First-principles data

Calculations on VC (vanadium(IV) carbide) in #187 with HSE06 hybrid DFT yield a magnetic moment of 0.45 μB/atom.
With r2SCAN meta-GGA, we obtain for Fe2CoNi (110) in #47 (4.0 Å thin film) a magnetic moment of 2.11 μB/atom.
With HSE06 hybrid DFT, we obtain for the (11-20) surface of LaFe2Si in R-3m (8.1 Å film) a magnetic moment of 1.23 μB/atom.
Calculations on MnCoGa (110) in #107 (6.3 Å thin film) with r2SCAN meta-GGA yield a magnetic moment of 1.67 μB/atom.
With DFT (PBEsol), we obtain for HfNbMn2 (110) in #123 (4.3 Å thin film) a magnetic moment of 0.66 μB/atom.
Calculations on the (10-11) surface of Mn3Ga4 in R-3m (7.1 Å film) with r2SCAN meta-GGA yield a magnetic moment of 1.56 μB/atom.
With HSE06 hybrid DFT, we obtain for RuCo3 (11-20) in #187 (6.4 Å thin film) a magnetic moment of 1.77 μB/atom.
Calculations on Pr2BiO2 in #139 with DFT (PBEsol) yield a magnetic moment of 0.75 μB/atom.
With r²SCAN+rVV10, we obtain for Ir2Co (001) in #12 (12.0 Å thin film) a magnetic moment of 0.79 μB/atom.
Calculations on K3MoSe4 in I-43m with HSEsol yield a magnetic moment of 0.12 μB/atom.
With LDA+U, we obtain for K2VCl3F in #71 (remark: not the ground state) a magnetic moment of 0.43 μB/atom.
With HSE06 hybrid DFT, we obtain for the (110) surface of Ti5Zn4Al in P4/mmm (7.9 Å film) a magnetic moment of 0.64 μB/atom.
Calculations on TiRuCoGe (110) in #216 (8.4 Å thin film) with DFT (PBEsol) yield a magnetic moment of 0.00 μB/atom.
Calculations on the (100) surface of TlCuBiCl6 in C2 (13.8 Å film) with r2SCAN meta-GGA yield a magnetic moment of 0.11 μB/atom.
Calculations on the (110) surface of UAs (uranium monoarsenide) in #221 (9.8 Å thin film) with r²SCAN+SOC yield a magnetic moment of 1.44 μB/atom.
With DFT (PBEsol), we obtain for K2RuCl4Br2 (100) in #139 (10.4 Å thin film) a magnetic moment of 0.22 μB/atom.